Crystal; Case; Functional; Remark; Phonon thermal conductivity kph at 300 K for a Casimir length of 20 nm [W/(m K)]; Phonon thermal conductivity kph at 300 K for a Casimir length of 100 nm [W/(m K)]; Phonon thermal conductivity kph at 300 K for a Casimir length of 1000 nm [W/(m K)]
3C-carborundum; Sb(Si), q = +1, n_def = 1 × 10²⁰ cm⁻³, no scattering by free carriers; HSE06 (partly with r²SCAN force constants) + T-matrix and Boltzmann transport; "the same calculation in r2SCAN missed its lab check on dopants that give free carriers; the defect's scattering is probably a little low; may not be converged in the phonon mesh; from a small supercell, whose images affect the defect strongly"; 31.5; 69.6; 111